Simulation summary

Within rev-vdW-DF2, the reaction Pt(CH3)2(CO)2* + H* → Pt(CH3)(CO)2* + CH4* on Si-terminated PtSi(011) (axes b < a < c) precovered with 2.5 H per nm² (1.58 nm² cell) is found to have a length of the breaking Pt-C bond in the transition state of 2.31 angstrom, a forming C-H bond distance at the TS of 1.57 angstrom, an absolute value of the transition-state imaginary frequency, frozen slab of 961 cm⁻¹, a q$_{ads}$(TS), net Bader charge of -0.71 e and a ZPE correction to E$_{a}$,fwd of -0.04 eV.